Computed values

[DFT-r2SCAN] gallium vanadium oxide Ga3VO7 [R3m, #160], germanium substitutional on gallium, substituted fraction x = 1/9: unit cell dimension a = 8.058 Å, cell length c = 6.913 Å, ⟨d⟩ from the doped site to its 5 NNs = 1.875 Å, ΔV/V (per-atom volumes) = -0.545 %
[DFT-HSE06] cadmium tin sulfide Cd3SnS4 [P4/mmm, #123], phosphorus substitutional on sulfur (next to 5 Cd and 1 Sn), substituted fraction x = 1/16 (remark: doubtful): electronic DOS in a window of about ±0.4 eV centered on the Fermi energy = 0.115 states/eV per atom
[DFT-r2SCAN] AgCu5 [Cmmm]: E_form = 0.07 eV/atom
[mBEEF] Ga4S3Te3 [Cm], sheet, 1 layer (remark: doubtful): electron work function = 5.12 eV